Simulation summary

r²SCAN+rVV10 predicts that amorphous Al38Y32Si30 oxynitride with 13% N (remark: a learned potential made the glass) has a mass density of 3.71 g/cc. r²SCAN+rVV10 predicts that Sb₄₁Te₅₉ glass (remark: a learned potential made the glass) has a mass density of 5.854 g/cc, a Young modulus of 20.221 GPa, an average atomic coordination of 2.598, a mean bond distance of 2.888 Å and a formation energy E_f of 0.009 eV atom⁻¹.